First-principles data

- Cu2Al2S3Te in C2: GGA-PBEsol v$_t$ (polycrystal) 2.777 km s⁻¹, θ$_D$^el 341.4 K